DFT results

- monoclinic Y8RhZn2 (space group #12): r2SCAN stiffness matrix element C11 86.1 GPa, stiffness matrix element C12 36.0 GPa, stiffness matrix element C13 42.8 GPa, stiffness matrix element C22 79.0 GPa, stiffness matrix element C23 37.0 GPa, stiffness matrix element C33 86.8 GPa
- BaCa19 (space group P4/mmm): r2SCAN (remark: metallic, and in good metals electrons carry most of the heat) bulk modulus divided by modulus of rigidity 2.03, longitudinal sound velocity v_L 4.08 km/s, shear wave velocity 2.23 km/s, v_m 2.48 km/s, T_D 209 K, κ_ph,min 0.38 W/(m K)